{"formula": "monoclinic HfO2", "sg": "P21/c", "case": "Co migration by the interstitial mechanism, path: the lowest for long-range travel within one plane, charge 0", "xc": "HSE06", "remark": "not checked against measurements", "Em [eV]": 2.19}
{"formula": "4H-silicon carbide", "case": "vacancy-mediated boron diffusion on the silicon sublattice, path: the lowest for long-range travel within one plane, charge -2", "xc": "r²SCAN", "remark": "a rival form or path lies close; the pair may not be bound; not checked against measurements", "volume of migration, defined as +∂Em/∂p [Å3]": -0.3}